Relaxed structures from a DFT study of interstitial Ag at the S core of the 30° Shockley partial in ZnS (F-43m)

They can include metastable forms and reference structures, such as a clean host or a free molecule. Learned potentials proposed many of the starting structures, and made any amorphous part.

The defect in the dipole's cell (AgS288Zn288, charge +2, net moment 1 μB), relaxed in r2SCAN:
577
Lattice="20.4859 -18.6917 0.9476 19.2474 18.6917 -1.1336 0 0 15.2456" pbc="T T T"
S 10.451 8.909 -0.54
Zn 25.896 9.743 -0.538
S 12.682 12.037 -0.455
S 25.884 12.058 -0.507
S 14.916 5.81 -0.385
S 21.555 5.828 -0.36
Zn 17.119 6.587 -0.354
Zn 23.735 6.628 -0.424
S 17.096 8.924 -0.393
S 23.709 8.947 -0.448
Zn 12.663 9.682 -0.45
Zn 19.297 9.707 -0.394
S 19.299 12.041 -0.379
Zn 14.9 12.801 -0.387
Zn 21.499 12.832 -0.413
S 21.526 15.166 -0.352
Zn 21.621 3.504 -0.272
Zn 17.163 15.937 -0.306
S 24.021 -0.408 -0.069
Zn 13.022 0.352 -0.075
Zn 19.622 0.388 -0.084
Zn 26.15 0.436 -0.1
S 22.002 -3.506 0.096
Zn 17.572 -2.731 0.091
Zn 24.198 -2.746 0.121
S 10.909 -0.499 0.086
S 26.524 -6.611 0.25
S 15.39 -3.517 0.16
S 28.743 -3.451 0.226
Zn 28.731 -5.835 0.319
Zn 11.003 -2.769 0.322
S 13.264 -6.65 0.354
Zn 8.838 -5.87 0.517
Zn 30.982 -2.777 0.542
S 8.806 -3.552 0.557
S 35.429 -3.544 0.625
Ag 7.845 -0.303 0.615
Zn 4.479 -2.732 0.723
S 4.572 -0.391 0.849
S 31.173 -0.4 0.805
S 37.76 -0.412 0.756
Zn 35.594 0.388 0.8
Zn 2.397 0.406 0.909
S 35.744 2.717 0.982
Zn 4.846 3.497 1.121
Zn 31.468 3.602 1.112
S 31.448 5.898 1.177
Zn 29.249 0.627 1.319
S 29.254 2.872 1.349
Zn 7.137 6.557 1.302
S 9.449 2.648 1.397
S 11.59 5.808 1.443
Zn 27.022 6.683 1.351
S 27.012 8.989 1.358
Zn 24.791 12.838 1.411
Zn 11.659 3.469 1.507
S 24.855 5.855 1.479
Zn 13.8 6.583 1.512
Zn 20.441 6.608 1.544
S 13.782 8.926 1.465
S 20.41 8.937 1.51
Zn 15.991 9.697 1.51
Zn 22.602 9.727 1.463
S 16.001 12.038 1.519
S 22.596 12.053 1.484
Zn 18.209 12.82 1.531
S 16.133 2.716 1.621
S 22.738 2.715 1.643
Zn 18.324 3.495 1.644
Zn 24.889 3.54 1.559
S 18.248 5.825 1.558
S 18.248 15.158 1.593
Zn 20.455 15.958 1.568
S 20.731 -0.402 1.837
S 27.32 -0.388 1.834
Zn 16.341 0.392 1.816
Zn 22.898 0.392 1.82
S 14.172 -0.406 1.853
S 23.098 -15.954 2.035
S 18.686 -3.505 2.005
S 25.353 -3.495 2.046
Zn 20.875 -2.733 1.99
Zn 9.936 0.397 1.995
Zn 18.705 -15.171 2.062
S 25.388 -12.853 2.14
S 18.763 -12.84 2.13
Zn 20.97 -12.053 2.11
S 20.986 -9.717 2.126
Zn 23.193 -8.949 2.139
S 16.555 -6.613 2.144
S 23.184 -6.606 2.098
Zn 18.749 -5.837 2.092
Zn 25.389 -5.85 2.139
Zn 27.56 -2.756 2.093
Zn 14.277 -2.731 2.056
Zn 14.411 -12.037 2.21
S 27.629 -9.771 2.218
S 14.39 -9.723 2.247
Zn 16.587 -8.939 2.165
S 29.844 -6.617 2.241
S 12.111 -3.56 2.209
Zn 29.833 -8.983 2.298
Zn 12.147 -5.876 2.255
Zn 9.967 -8.943 2.374
S 9.947 -6.63 2.409
Zn 32.067 -5.882 2.394
S 32.103 -3.52 2.45
Zn 7.74 -2.757 2.53
Zn 34.343 -2.769 2.534
S 5.547 -3.53 2.614
S 34.477 -0.421 2.695
Zn 32.347 0.429 2.733
Zn 38.866 0.396 2.668
S 1.307 -0.394 2.809
Zn 5.691 0.415 2.797
Zn 34.696 3.529 2.898
S 7.815 -0.467 2.962
S 5.974 2.736 3.031
S 32.483 2.738 3
Zn 30.35 6.679 3.095
Zn 8.247 3.41 3.237
S 8.245 5.778 3.229
S 28.144 5.927 3.246
Zn 28.118 3.64 3.266
Zn 10.454 6.573 3.331
S 10.456 8.931 3.272
Zn 25.901 9.755 3.274
S 25.894 12.071 3.305
S 14.933 5.829 3.429
Zn 23.738 6.635 3.387
S 17.106 8.935 3.419
S 23.714 8.956 3.364
Zn 12.67 9.695 3.363
Zn 19.307 9.716 3.418
S 12.686 12.047 3.357
S 19.31 12.05 3.432
Zn 14.905 12.808 3.425
Zn 21.509 12.841 3.399
S 12.817 2.711 3.454
S 26.008 2.745 3.47
Zn 15.016 3.496 3.515
Zn 21.625 3.509 3.54
S 21.559 5.834 3.452
Zn 17.136 6.6 3.459
S 21.538 15.173 3.462
Zn 17.168 15.942 3.506
S 19.449 2.717 3.563
S 17.442 -0.394 3.741
S 24.022 -0.405 3.743
Zn 19.618 0.391 3.727
Zn 26.15 0.439 3.711
Zn 13.143 0.403 3.766
Zn 21.998 -15.167 3.941
S 22.004 -3.504 3.908
Zn 17.57 -2.724 3.9
Zn 24.199 -2.744 3.933
S 11.007 -0.453 3.861
S 19.784 -15.962 3.959
S 22.066 -12.831 4.011
Zn 17.683 -12.051 4.043
Zn 24.281 -12.061 4.036
S 24.305 -9.717 4.047
Zn 19.885 -8.944 4.033
S 19.862 -6.609 4
Zn 15.445 -5.835 4.048
Zn 22.062 -5.843 3.998
S 15.385 -3.507 3.965
S 28.744 -3.447 4.036
S 15.479 -12.841 4.106
S 17.683 -9.722 4.066
Zn 26.52 -8.961 4.102
S 26.524 -6.602 4.055
Zn 28.732 -5.831 4.128
Zn 11.011 -2.785 4.112
Zn 13.285 -8.943 4.157
S 13.257 -6.626 4.157
S 11.081 -9.705 4.266
Zn 8.851 -5.869 4.338
S 8.842 -3.558 4.405
S 35.433 -3.539 4.437
Zn 30.982 -2.775 4.352
Zn 4.488 -2.713 4.538
S 31.171 -0.398 4.615
S 37.766 -0.408 4.567
Zn 35.598 0.389 4.611
S 4.558 -0.378 4.67
Zn 2.395 0.418 4.724
S 35.747 2.718 4.793
Zn 4.837 3.526 4.917
Zn 31.469 3.604 4.92
S 31.45 5.9 4.983
Zn 29.248 0.629 5.128
Zn 7.119 6.612 5.093
S 9.433 2.687 5.186
S 29.254 2.874 5.159
Zn 27.024 6.687 5.162
S 27.015 8.994 5.169
Zn 24.802 12.857 5.222
Zn 11.645 3.477 5.319
S 11.592 5.82 5.253
S 24.856 5.858 5.29
Zn 13.803 6.589 5.323
S 13.786 8.933 5.276
S 20.416 8.944 5.323
Zn 15.995 9.702 5.321
Zn 22.609 9.736 5.275
S 16.006 12.043 5.331
S 22.607 12.063 5.296
Zn 18.215 12.824 5.342
S 16.145 2.722 5.443
Zn 24.89 3.543 5.371
S 18.254 5.832 5.372
Zn 20.446 6.615 5.357
S 18.254 15.162 5.404
Zn 20.462 15.963 5.379
S 22.739 2.716 5.455
Zn 18.334 3.502 5.46
S 20.728 -0.4 5.648
S 27.321 -0.386 5.644
Zn 9.747 0.379 5.579
Zn 16.356 0.398 5.643
Zn 22.896 0.393 5.632
S 14.189 -0.395 5.698
S 23.095 -15.942 5.844
S 18.683 -3.503 5.815
Zn 20.874 -2.732 5.802
Zn 18.709 -15.171 5.872
S 18.766 -12.84 5.941
S 25.381 -12.827 5.947
Zn 20.974 -12.054 5.921
S 20.99 -9.718 5.938
Zn 23.197 -8.949 5.95
S 23.186 -6.606 5.91
Zn 18.75 -5.835 5.902
Zn 25.391 -5.848 5.949
S 25.354 -3.494 5.857
Zn 27.562 -2.754 5.905
Zn 14.285 -2.725 5.869
Zn 14.411 -12.03 6.019
S 27.624 -9.73 6.023
Zn 16.588 -8.935 5.975
S 16.554 -6.609 5.952
S 12.115 -3.531 6.018
S 14.389 -9.715 6.053
Zn 29.836 -8.968 6.11
S 29.845 -6.604 6.053
Zn 12.151 -5.85 6.066
Zn 9.973 -8.944 6.186
S 9.96 -6.633 6.224
Zn 32.069 -5.875 6.206
S 32.103 -3.515 6.261
Zn 34.342 -2.766 6.344
Zn 7.766 -2.717 6.327
S 5.571 -3.51 6.421
S 34.473 -0.418 6.502
Zn 32.344 0.432 6.542
Zn 38.869 0.398 6.482
S 1.312 -0.389 6.623
S 7.803 -0.403 6.557
Zn 5.676 0.453 6.552
Zn 34.695 3.531 6.707
S 32.482 2.741 6.81
S 5.954 2.767 6.829
Zn 30.353 6.671 6.904
Zn 8.205 3.515 6.986
S 8.227 5.851 7.015
Zn 28.118 3.638 7.076
S 28.145 5.925 7.055
Zn 10.456 6.584 7.141
S 10.458 8.94 7.084
Zn 25.902 9.758 7.085
S 25.895 12.074 7.117
S 14.927 5.828 7.242
Zn 23.738 6.636 7.199
S 17.105 8.934 7.231
S 23.715 8.957 7.176
Zn 12.672 9.697 7.175
Zn 19.306 9.716 7.229
S 12.686 12.049 7.169
S 19.312 12.051 7.243
Zn 14.904 12.807 7.235
Zn 21.512 12.844 7.209
S 12.803 2.717 7.257
S 26.008 2.743 7.281
Zn 15.005 3.495 7.328
S 21.559 5.834 7.265
Zn 17.13 6.599 7.271
S 21.548 15.177 7.272
Zn 17.163 15.941 7.313
S 19.45 2.716 7.379
Zn 21.625 3.508 7.354
Zn 19.619 0.39 7.544
Zn 26.15 0.438 7.522
S 10.93 -0.424 7.596
S 17.445 -0.396 7.564
S 24.022 -0.407 7.553
Zn 13.06 0.412 7.575
S 22.004 -3.506 7.719
Zn 17.571 -2.726 7.715
Zn 24.2 -2.746 7.745
S 19.785 -15.96 7.772
Zn 21.999 -15.166 7.754
S 22.067 -12.83 7.825
Zn 19.887 -8.944 7.844
S 19.863 -6.61 7.81
Zn 22.063 -5.845 7.809
S 15.386 -3.507 7.779
S 28.745 -3.443 7.848
S 15.479 -12.838 7.914
Zn 24.281 -12.057 7.854
Zn 17.684 -12.05 7.853
S 17.684 -9.721 7.876
S 24.306 -9.714 7.862
Zn 26.517 -8.95 7.92
S 26.523 -6.594 7.869
Zn 15.448 -5.834 7.859
Zn 28.733 -5.826 7.942
Zn 10.995 -2.722 7.917
Zn 13.286 -8.939 7.965
S 13.258 -6.62 7.963
S 11.087 -9.716 8.072
Zn 8.85 -5.864 8.139
S 8.841 -3.55 8.196
S 35.429 -3.539 8.247
Zn 30.983 -2.773 8.165
Zn 4.502 -2.708 8.343
S 31.174 -0.397 8.427
S 37.75 -0.409 8.368
Zn 35.586 0.392 8.418
S 4.598 -0.371 8.459
Zn 2.419 0.411 8.534
Zn 8.967 0.409 8.501
S 35.744 2.72 8.604
Zn 4.832 3.519 8.737
Zn 31.469 3.603 8.733
S 31.448 5.898 8.798
Zn 29.248 0.628 8.94
S 9.319 2.708 8.896
Zn 7.112 6.619 8.914
S 29.254 2.873 8.97
Zn 27.023 6.679 8.972
S 27.014 8.984 8.977
Zn 24.799 12.853 9.034
Zn 11.579 3.414 9.105
S 11.565 5.778 9.061
S 24.855 5.852 9.101
Zn 13.776 6.565 9.134
S 13.775 8.914 9.087
S 20.41 8.938 9.134
Zn 15.984 9.69 9.133
Zn 22.603 9.732 9.086
S 15.998 12.033 9.141
S 22.603 12.059 9.107
Zn 24.889 3.538 9.182
S 18.246 5.824 9.184
Zn 20.438 6.609 9.168
Zn 18.205 12.817 9.151
S 18.242 15.155 9.211
Zn 20.448 15.956 9.181
S 16.13 2.712 9.253
S 22.739 2.713 9.267
Zn 18.322 3.493 9.272
Zn 22.899 0.39 9.444
S 14.147 -0.407 9.493
S 20.732 -0.404 9.46
S 27.32 -0.387 9.456
Zn 16.323 0.386 9.451
S 18.684 -3.507 9.627
Zn 20.874 -2.736 9.613
S 23.093 -15.947 9.658
Zn 18.706 -15.168 9.682
Zn 20.974 -12.053 9.733
S 23.186 -6.607 9.724
Zn 18.749 -5.838 9.713
S 25.354 -3.496 9.67
Zn 27.561 -2.755 9.718
Zn 14.27 -2.736 9.68
S 18.765 -12.838 9.752
S 25.381 -12.833 9.765
Zn 14.41 -12.032 9.829
S 20.99 -9.718 9.75
S 27.622 -9.724 9.84
Zn 23.198 -8.951 9.766
Zn 16.588 -8.938 9.786
S 16.554 -6.612 9.763
Zn 25.391 -5.851 9.767
S 12.095 -3.527 9.823
S 14.388 -9.717 9.861
Zn 29.836 -8.969 9.924
S 29.845 -6.604 9.866
Zn 12.146 -5.849 9.871
Zn 9.975 -8.965 9.989
S 9.963 -6.657 10.014
Zn 32.069 -5.876 10.018
S 32.103 -3.516 10.073
Zn 7.782 -2.751 10.125
S 5.574 -3.511 10.235
Zn 34.343 -2.766 10.156
S 7.866 -0.42 10.294
S 34.475 -0.418 10.317
Zn 38.842 0.401 10.279
S 1.275 -0.395 10.401
Zn 5.693 0.399 10.386
Zn 32.346 0.43 10.357
Zn 34.694 3.53 10.52
S 5.939 2.727 10.647
S 32.481 2.739 10.623
Zn 30.35 6.672 10.718
Zn 8.173 3.492 10.776
S 8.222 5.83 10.827
Zn 28.118 3.635 10.888
S 28.143 5.922 10.867
S 10.454 8.925 10.894
Zn 25.892 9.733 10.893
S 25.88 12.046 10.926
S 12.761 2.675 11.049
Zn 10.45 6.566 10.95
Zn 23.732 6.624 11.009
S 17.092 8.92 11.041
S 23.705 8.943 10.986
Zn 12.667 9.688 10.986
Zn 19.294 9.704 11.039
S 12.684 12.041 10.98
Zn 14.902 12.803 11.047
Zn 21.495 12.829 11.017
S 26.008 2.741 11.093
Zn 14.969 3.47 11.131
S 14.908 5.806 11.051
S 21.553 5.826 11.075
Zn 17.113 6.584 11.081
S 19.296 12.038 11.053
S 21.517 15.16 11.077
Zn 17.163 15.939 11.126
S 19.444 2.71 11.188
Zn 21.62 3.501 11.164
Zn 19.614 0.384 11.349
Zn 26.151 0.436 11.334
S 17.439 -0.402 11.364
S 24.022 -0.409 11.366
Zn 13.046 0.375 11.379
S 22.004 -3.507 11.531
Zn 17.564 -2.731 11.523
S 19.78 -15.96 11.583
Zn 21.996 -15.164 11.565
S 22.067 -12.83 11.638
S 19.861 -6.612 11.623
Zn 22.061 -5.846 11.622
S 15.38 -3.515 11.587
Zn 24.199 -2.747 11.557
S 15.477 -12.839 11.725
Zn 17.683 -12.051 11.665
Zn 24.284 -12.064 11.674
S 17.682 -9.722 11.688
S 24.307 -9.721 11.679
Zn 26.521 -8.965 11.748
Zn 19.884 -8.946 11.656
S 26.524 -6.605 11.687
Zn 15.442 -5.841 11.67
S 28.744 -3.448 11.661
Zn 13.283 -8.948 11.773
S 13.252 -6.632 11.768
Zn 28.732 -5.831 11.755
Zn 11.03 -2.86 11.798
S 11.08 -9.714 11.891
Zn 8.849 -5.945 11.934
S 11.036 -0.582 11.872
S 8.855 -3.644 11.963
Zn 30.982 -2.776 11.977
S 35.429 -3.543 12.059
Zn 4.467 -2.73 12.147
S 4.473 -0.394 12.209
S 31.174 -0.399 12.24
S 37.76 -0.41 12.187
Zn 9.05 0.441 12.189
Zn 35.593 0.389 12.234
Zn 2.33 0.422 12.316
S 35.744 2.718 12.416
Zn 31.468 3.602 12.545
Zn 4.836 3.502 12.557
S 31.447 5.898 12.611
S 9.329 2.69 12.685
Zn 29.248 0.626 12.753
S 29.253 2.871 12.782
Zn 7.132 6.563 12.756
Zn 27.02 6.675 12.785
S 27.008 8.98 12.791
Zn 24.769 12.805 12.844
Zn 11.594 3.4 12.924
S 11.564 5.764 12.871
S 24.852 5.85 12.912
Zn 13.773 6.558 12.946
S 13.771 8.907 12.899
S 20.399 8.927 12.944
Zn 15.981 9.686 12.945
Zn 22.592 9.711 12.898
S 22.576 12.034 12.917
Zn 24.888 3.536 12.994
S 18.239 5.818 12.992
Zn 20.432 6.599 12.978
S 15.996 12.029 12.953
Zn 18.203 12.814 12.964
S 18.242 15.153 13.025
Zn 20.449 15.954 12.997
S 16.122 2.707 13.055
S 22.737 2.711 13.078
Zn 18.314 3.489 13.079
S 14.181 -0.417 13.308
S 20.729 -0.405 13.268
S 27.32 -0.389 13.268
Zn 16.343 0.386 13.261
Zn 22.896 0.389 13.254
S 18.682 -3.508 13.436
Zn 20.872 -2.736 13.423
S 23.083 -15.947 13.472
Zn 18.706 -15.17 13.496
Zn 20.972 -12.055 13.546
S 23.185 -6.609 13.535
Zn 18.746 -5.839 13.524
S 25.354 -3.498 13.482
Zn 27.561 -2.757 13.529
Zn 14.279 -2.743 13.497
S 25.385 -12.853 13.583
S 18.764 -12.84 13.565
Zn 14.409 -12.034 13.641
S 20.987 -9.72 13.562
Zn 23.195 -8.952 13.578
Zn 16.585 -8.939 13.597
S 16.551 -6.614 13.574
Zn 25.39 -5.853 13.579
S 7.592 -0.603 13.584
S 27.627 -9.766 13.662
S 14.385 -9.72 13.672
Zn 29.833 -8.984 13.736
S 29.843 -6.617 13.677
Zn 12.153 -5.91 13.701
S 12.132 -3.605 13.688
Zn 9.966 -8.963 13.813
S 9.949 -6.654 13.849
Zn 32.066 -5.883 13.829
Zn 7.726 -2.894 13.846
S 32.102 -3.521 13.885
S 5.51 -3.57 14.038
Zn 34.342 -2.769 13.968
S 34.476 -0.421 14.129
Zn 5.558 0.394 14.116
Zn 38.859 0.395 14.105
S 1.298 -0.396 14.241
Zn 32.346 0.429 14.168
Zn 34.694 3.53 14.331
S 32.481 2.738 14.435
S 5.953 2.688 14.464
Zn 30.349 6.671 14.532
Zn 8.234 3.335 14.649
Zn 28.118 3.635 14.701
S 8.243 5.722 14.664
S 28.142 5.922 14.68
Zn 10.446 6.546 14.762
S 12.776 2.681 14.869
S 26.007 2.741 14.905
Zn 14.977 3.472 14.94
S 19.444 2.712 14.996
S 17.449 -0.402 15.177
S 19.781 -15.963 15.396
Zn 21.995 -15.167 15.383
S 19.859 -6.61 15.433
Zn 22.059 -5.844 15.432
S 15.476 -12.84 15.538
S 22.066 -12.833 15.45
Zn 17.681 -12.051 15.476
Zn 24.282 -12.068 15.483
S 17.68 -9.722 15.499
S 24.306 -9.724 15.487
Zn 19.882 -8.944 15.466
Zn 15.446 -5.843 15.484
Zn 13.288 -8.963 15.594
Zn 26.522 -8.971 15.553
S 11.08 -9.716 15.706
